ordered NaBa0.5Sr0.5BO3 (C2/m, no. 12), C2/m order with 60% unlike pairs by SCAN+rVV10 -> theoretical band gap 4.34 eV
AuAlS2 (P4_2/m, no. 84) by PBEsol (remark: doubtful: it relaxed to a cell whose proportions differ from the given one's by over 8%) -> lowest optical phonon frequency at Γ (imaginary shown as negative) 49.18 cm^-1, average electronic part of the relative permittivity 4.889, polarization-averaged long-wavelength refractive index 2.211, refractive index difference n_e − n_o 0.051